compound; space group; system; functional; result
CuAu-type NiPt(110) surface; -; thickness t = 7.7 Å; EAM (force field); surface formation energy 2.48 J/m2
Co2SbAsS2; P2_1; -; PET-OMat-S+D3(BJ) (machine-learned potential); "VRH shear modulus G 89.39 GPa; modulus of elasticity (Hill average) 220.7 GPa; frequency of the highest optical mode at Γ in the computed cell 381.9 1/cm; CoSbS–CoAsS mixing energy (P213 endmembers as reference) 26.07 meV atom⁻¹; ν_VRH 0.235; aggregate compressional wave velocity VP 6.079 km s⁻¹"